We ran r²SCAN on NaPb2NdTi4O12 (space group Pm) and found that its E_form is -2.9 eV atom⁻¹.
We ran HSE06 on Th2SnO5 (space group P-3m1) and found that its calculated VBM–CBM gap is 3.0 eV.
We ran HSE06 on MgZr2O5 (space group Cmcm, #63) and found that its calculated minimum direct band gap is 6.23 eV, its volumetric mass density is 4.44 g cm⁻³ and its decomposition energy (negative if stable) is 32 meV/atom.
When Ca3Cd2As2Se2 (space group R-3m) is calculated with r²SCAN, the high-frequency dielectric constant ε_∞ (r2SCAN) is 7.73.
When La2Mo3O12 (lanthanum(III) molybdate) (space group C2/c, #15) is calculated with HSE06, the E_form is -2.6 eV atom⁻¹. Experimentally, it has a formation enthalpy of -4324 kJ/mol, or -2.636 eV/atom (monoclinic).
When Ac2GaN3 (space group Cmcm) is calculated with r²SCAN+rVV10, the E_form is -0.9 eV atom⁻¹.
We ran r²SCAN+rVV10 on Ge4SiS6 (space group Cc, #9) and found that its shear modulus is 8 GPa and its elastic modulus (E) is 20 GPa.
When NiPt4Ga2 (space group Ibam, #72) is calculated with r²SCAN, the average volume per atom is 15 Å³ per atom.
We ran r²SCANh on Rb4SiO4 (rubidium orthosilicate) (space group I-4, #82) and found that its average volume per atom is 21 Å³ per atom.
When Ba3TiS5 (space group I4/mcm, #140) (element: Ti) is calculated with r²SCAN+U+V (U and V by linear response), the highest r2SCAN+U+V on-site magnetic moment is 0.00 Bohr magnetons.
We ran r²SCAN on KZnH3 (space group P212121, #19) and found that its average volume per atom is 16 Å³ per atom.
When NaFe12Sb6 (space group P-31m, #162) is calculated with r²SCAN, the magnetic moment per atom is 1.7 μB per atom.
We ran r²SCAN on KNbO2 (space group P-6m2, #187) and found that its volumetric mass density is 5.40 g cm⁻³, its decomposition energy (negative if stable) is 18 meV/atom and its cohesion energy is 5.57 eV atom⁻¹.
We ran r²SCAN on Y2Fe3Co (space group R-3m, #166) and found that its E_form is 0.0 eV atom⁻¹.
We ran r²SCAN+rVV10 on Mg4CdS5 (space group C2/m, #12) and found that its magnetic moment per atom is 0.0 μB per atom.
We ran r²SCAN on the (120) surface of Gd7HfV7SiO32 (space group Fmm2) and found that its surface formation energy is 0.9 J/m^2.
We ran r²SCAN on CuPd7S8 (space group P-4, #81) and found that its maximum on-site magnetic moment is 0.22 Bohr magnetons, its μ_0M is 0.00 T, its spin polarization ratio at the Fermi energy (absolute value) is 0.00 % and its energy of the lowest non-ferromagnetic order relative to the ferromagnetic state is -10 meV per magnetic atom.
When CuGeO3 (copper metagermanate) (space group R-3, #148) is calculated with r²SCAN+U, the shear modulus is 25 GPa and the elastic modulus (E) is 69 GPa.
We ran r²SCAN on Ba2In2B3N3 (space group P321, #150) and found that its magnetic moment per atom is 0.0 μB per atom.
We ran r²SCAN on tetragonal Nb4N3 and found that its shear modulus is 156 GPa and its elastic modulus (E) is 398 GPa.
When Y11ScCo35GaB24 (space group Cm, #8) is calculated with r²SCAN (remark: the magnetic order is undecided), the maximum on-site magnetic moment is 0.71 Bohr magnetons, the μ_0M is 0.05 T and the spin polarization ratio at the Fermi energy (absolute value) is 1 %.
We ran r²SCAN on a (100)-oriented surface of Zn5Ga3Al2As5S5 (space group Pmm2, #25) and found that its surface formation energy is 0.7 J/m^2.
When Nb3IrB4 (space group Pmmm) is calculated with r²SCAN, the shear modulus is 148 GPa and the elastic modulus (E) is 379 GPa.
When Re2PtC (space group R-3m, #166) is calculated with r²SCAN, the magnetic moment per atom is 0.0 μB per atom.